Simulation summary

We ran transition-state theory with Eckart tunneling on ωB97M-V//ωB97X-D3(BJ) on the gas-phase ligand-exchange reaction SiF(CH3)3 + Al(CH3)3 → Si(CH3)4 + Al(CH3)2F (remark: not checked against measurements) and found that its log10 rate constant (cm3 molecule-1 s-1, 100 °C, high-P limit) is -24.8, its log10 rate constant (cm3 molecule-1 s-1, 200 °C, high-P limit) is -22.7, its log10 rate constant (cm3 molecule-1 s-1, 300 °C, high-P limit) is -21.3 and its log10 rate constant (cm3 molecule-1 s-1, 400 °C, high-P limit) is -20.3.
We ran LAK on r2SCAN geometries on a Ga atom (neighbours O at 1.83, 1.93 and 1.93 Å; H at 1.59 Å; nearest metal Zn at 2.80 Å; 1.59 Å from the defect) at an O vacancy holding one H (charge -1; as H on metal; the missing O was bonded to 2 In and 1 Ga; nearest metals Ga at 2.0 Å, In at 2.4 Å, In at 2.4 Å, Zn at 3.1 Å and Ga at 3.1 Å) in amorphous In-Ga-Zn oxide (In:Ga:Zn = 2:1:3) (remark: such values missed their lab check; a learned potential made the glass; it may ionize in a larger cell; metals trap two of the electrons, and in HSE06 such forms are almost never as stable as charge +1; includes a lasting rearrangement of the glass) and found that its ⁷¹Ga quadrupolar coupling constant C_Q is 25.9 MHz and its asymmetry parameter η of the electric field gradient tensor is 0.53.
When the gas-phase ligand-exchange reaction TaF5 + BBr3 → TaBrF4 + BBr2F is calculated with PBE0-D3(BJ)//ωB97X-D3(BJ) (remark: not checked against measurements), the H(products) − H(reactants) at 298 K is -35.1 kJ mol⁻¹.
When oxygen vacancy (V_O) close to the interface between amorphous ZrO2 and amorphous Al2O3 (0.1 Å into the amorphous Al2O3 from interface 1, total charge +2, reaction: H in the O vacancy + H on a nearby anion → the vacancy + H2) is calculated with HSE06 + transition-state theory with a kT/h prefactor (remark: one path at one site in one model; the vacancy has moved by the end; may include a change elsewhere in the stack; not checked against measurements), the log10(k_rev/s⁻¹) with zero-point energy correction at 125 °C is -1.5 and the log10(k_rev/s⁻¹) with zero-point energy correction at 400 °C is 4.6.
We ran r2SCAN+rVV10 on the DMATMS/Ni(100) adsorption system with a bare substrate surface (intact molecule, surface coverage 1.04 nm^-2) (remark: this method missed its lab check) and found that its adsorption energy, defined as E(adsorbate/surface) − E(surface) − E(free adsorbate) is -1.48 eV.
We ran HSE06 on the point defect Ir_Al in w-aluminium nitride (charge +1, spin 1/2, about C1 symmetry, nucleus: Al with 4 N at 1.87 to 1.92 Å, 3.17 Å from the atom with the most spin) and found that its aluminum-27 nuclear quadrupole coupling eQV_zz/h is 3.68 MHz, its ηQ is 0.57, its net spin within the atom's Voronoi cell is 0.008 electrons, its l = 0 projected spin population in the atom's PAW sphere is 0.002 electrons, its p-orbital spin population in the atom's PAW sphere is 0.002 electrons and its d-orbital spin population in the atom's PAW sphere is 0.001 electrons.
We ran HSE06 on gallium vacancy in the vicinity of the interface between a pseudomorphic Al0.5Ga0.5N layer and GaN(0001) (GaN side of interface 1, the Ga-face (0001) of GaN facing Al0.5Ga0.5N, 1.0 Å in, 4 N neighbours) (remark: one site in one model; a metastable level; a broken-symmetry spin state; this method missed its lab check) and found that its trap energy ET − EV for the +1/0 transition, with respect to the GaN valence band is 0.66 eV, its (+1/0) charge transition level below the CBM of GaN is 2.55 eV, its trap energy ET − EV for the +1/0 transition, with respect to the Al0.5Ga0.5N valence band is 1.03 eV and its (+1/0) charge transition level below the CBM of Al0.5Ga0.5N is 3.12 eV.
When an O atom (bonded to 3 In, 1 Ga and 1 Zn; to 3 In and 1 Ga without the defect; 2.82 Å from the defect) at an O vacancy holding one H (charge -1; as H on metal; the missing O was bonded to 3 In and 1 Zn; nearest metals In at 1.9 Å, Zn at 2.2 Å, In at 2.3 Å, In at 2.5 Å and Ga at 3.2 Å) in amorphous phase of In-Ga-Zn-O with 4:1:1 cation stoichiometry is calculated with LAK on r2SCAN geometries (remark: such values missed their lab check; a learned potential made the glass; it may ionize in a larger cell; metals trap two of the electrons, and in HSE06 such forms are almost never as stable as charge +1), the ¹⁷O quadrupole coupling constant (C_Q) is -1.80 MHz.
We ran B3LYP-D4/C-PCM on TS3 for Si–Ge cleavage by HF in the SiGe cluster model SiH2(GeH3)-GeH3 in aqueous solution (6 further explicit waters, etchant at 1 mol/L, associative path; at this point: H transfer) and found that its Si(central)–Ge(leaving) bond length is 3.935 Å and its magnitude of the unstable-mode frequency is 813 cm-1.
We ran r2SCAN+rVV10//rev-vdW-DF2 on atomic H adsorbed on Al/Ni-terminated NiAl(110) precovered with 1.2 iPr-amd per nm² (1.64 nm² cell, iPr-amd: N,N'-diisopropylacetamidinate) (remark: the same calculation in rev-vdW-DF2 missed its lab check on clean surfaces; the clean surface's cell may differ in width) and found that its change in adsorption energy relative to the clean surface (positive = weaker binding) is -0.07 eV.
We ran r2SCAN+rVV10//rev-vdW-DF2 on the reaction Hf(MeCp)N* → Hf(MeCp)* + N* on Hf/N-terminated HfN(100) (remark: the same calculation in rev-vdW-DF2 missed its lab check; the saddle has no imaginary mode on a rigid slab) and found that its activation energy from the adsorbed reactant is 2.78 eV.
We ran transition-state theory with Eckart tunneling on r2SCAN-D4//ωB97X-D3(BJ) on the gas-phase ligand-exchange reaction MoHF5 + SiH4 → MoH2F4 + SiH3F (remark: not checked against measurements; a lower saddle may exist) and found that its log10 rate constant (cm3 molecule-1 s-1, 100 °C, high-P limit) is -21.4, its log10 rate constant (cm3 molecule-1 s-1, 200 °C, high-P limit) is -19.7, its log10 rate constant (cm3 molecule-1 s-1, 300 °C, high-P limit) is -18.5 and its log10 rate constant (cm3 molecule-1 s-1, 400 °C, high-P limit) is -17.7.
We ran r2SCAN ΔSCF on HSE06 geometries on an O atom (bonded to 1 S at 1.54 Å, 1 Al at 1.87 Å and 1 In at 2.43 Å; bonded to the added S; at the interface) at an O vacancy with added S (charge +6; 0.9 Å into the amorphous InGaZnO4 from the interface) in a stack of amorphous InGaZnO4 capped with amorphous Al2O3 (remark: atoms' shifts narrowly missed their lab check; one small model of the interface; includes a wider rearrangement of the stack; an unsure alignment; atoms move off their sites) and found that its core-level O 1s binding-energy shift (relative to the mean line inside the atom's own layer without the defect) is 3.22 eV.
When the (Be_Ga + H_i) complex in zinc-blende gallium(III) antimonide (charge 0, C3v symmetry, local vibrational mode: the 4th highest of 4, a bend or wag of H across its bonds to Be and Sb, 2-fold degenerate) is calculated with r²SCAN, the fractional contribution of the defect's hydrogen atom to the kinetic energy of the mode is 0.64, the fraction of the mode's kinetic energy on a nearby Ga atom (largest contribution among 3 such atoms) is 0.08, the modal KE fraction (nearby Ga, 2nd highest value of 3) is 0.07, the normalised kinetic energy distribution (KED) weight of the Ga atom contributing 3rd most to the mode out of 3 nearby is 0.07 and the mode KE fraction on one Sb (1.76 Å from defect H) is 0.06.
We ran PBEsol on Ga/F co-substituted polar orthorhombic Hf0.5Zr0.5O2, Ga at 3.12% of the cation sublattice and F at 1.56% of the anion sublattice (zero stress, single Zr16Hf15GaO63F SQS, single domain, axis 1 ∥ long axis, axis 3 ∥ P (fluorite reference)) (remark: not checked against measurements) and found that its piezoelectric tensor component e33 is -1.49 C/m2, its piezoelectric tensor component e31 is -1.77 C/m2, its piezoelectric tensor component e32 is -1.61 C/m2, its piezoelectric tensor component e15 is -0.33 C/m2 and its piezoelectric tensor component e24 is 0.72 C/m2.
We ran HSE06 ΔSCF on r2SCAN+rVV10 geometries on a Cl atom (in AlCl2; bonded to Al; accepting an H bond from O; one of 2 alike) of the adsorbed product of the step O-H* + AlCl3 → O-AlCl2* + HCl on hydroxylated anatase TiO2(001), with 4.7 terminal OH per nm² (coverage 0.78 per nm²) (remark: its lab check passed, but had no case like this; the real surface's full reconstruction is left out; the product may have lower forms) and found that its Cl 2p3/2 BE (vs. E_vac of the adsorbate-free surface, one-point calibration to experiment) is 204.43 eV.
When Sc(acac)3 adsorbed on Al/Sc-terminated Al3Sc(111) precovered with 3.4 C2H5 per nm² (2.03 nm² cell, acac: acetylacetonate) is calculated with rev-vdW-DF2 (remark: the layer rearranges into a higher form than its reference, and a lower one may exist), the r_max(Sc–O), adsorbate-internal bonds is 2.24 Å and the r_max(C–O), adsorbate-internal bonds is 1.50 Å.
We ran r2SCAN with semicore states on an O atom (bonded to 2 Ga and 1 Zn at 1.77 to 2.14 Å) in amorphous Ga-Zn oxide (Ga:Zn = 1:1) (defect-free, quenched sample 4) (remark: such values missed their lab check; a learned potential made the glass) and found that its ¹⁷O quadrupole coupling constant (C_Q) is -5.04 MHz.
When the (Y_Hf + Y_Hf) complex in m-hafnium(IV) oxide (charge -1, spin 1/2, about C1 symmetry, nucleus: O with 2 Hf at 1.99 to 2.12 Å and 1 Y at 2.17 Å, 2.9 Å from the atom with the most spin) is calculated with HSE06 (remark: a lower, rearranged state exists), the isotropic hyperfine parameter a for ¹⁷O is -6.12 MHz, the ¹⁷O anisotropic hfi parameter (A∥ − a)/2 is -5.01 MHz, the e²qQ/h for ¹⁷O is -1.19 MHz, the ηQ is 0.48, the net spin within the atom's Voronoi cell is 0.027 electrons and the l = 0 projected spin population in the atom's PAW sphere is 0.001 electrons.
When randomly placed Zr atoms on Mo sites in Mo [Im-3m] (6.0 per 100 lattice sites) is calculated with LDA on PBEsol geometries, the density of states at the Fermi level is 0.54 states/(eV atom).
When the (C_Si + Ti_Si) complex in beta-trisilicon tetranitride (M_tot = 1 μ_B at q = +1, M_tot = 0 μ_B at q = 0, metastable state at q = +1) is calculated with HISS (remark: such values missed their lab check), the PL FWHM (0 K, electron capture, initial charge +1) is 0.65 eV.
We ran ωB97X-D3(BJ) on the reactant complex of the gas-phase protolysis PtCl2(CO)2 + H2O2 → Pt(OOH)Cl(CO)2 + HCl (singlet) and found that its Pt-Cl internuclear distance for the bond broken in going from reactants to products is 2.30 Å, its Mayer bond order (MBO) of the Pt–Cl bond cleaved during the reaction is 0.74, its H-O internuclear distance for the bond broken in going from reactants to products is 0.98 Å, its Mayer bond order (MBO) of the H–O bond cleaved during the reaction is 0.94, its d(Pt–O) for the bond formed by the reaction is 3.22 Å and its Pt-O MBO (bond formed on reaction) is 0.04.
When the reaction OMe* → H2C=O* + H* (ligand's decomposition on a metal; following MeOH → OMe* + H) on bare Al(111) (1.10 nm² cell) is calculated with transition-state theory on r2SCAN+rVV10, the log10(k/s⁻¹) at 100 °C is -10.9, the log10(k/s⁻¹) at 200 °C is -6.0, the log10(k/s⁻¹) at 300 °C is -2.7 and the log10(k/s⁻¹) at 400 °C is -0.5.
We ran r2SCAN+rVV10 on the etch step Cl2(g) → Cl (held as an anion, near the surface but with no covalent bond to it) + Cl (on a further Ge and a further Si), with the surface's Ge-Si parted (the first reaction of Cl2 near the Si-Ge back bond of (*Ge)2(*GeCl)SiCl) on Si0.5Ge0.5(100)-(2×1), with one Cl on each dimer atom (near the site: one Ge that starts bonded to Si at 2.38, Ge at 2.44, Ge at 2.44 and Ge at 2.45 Å, 1.22 nm² cell) (remark: its k-points omit Γ, so the gap may be too wide; one random arrangement of the alloy) and found that its HOMO level of the slab before the etch step (E_vac = 0) is -6.31 eV and its E_LUMO (slab, before reaction, vs. vacuum) is -4.82 eV.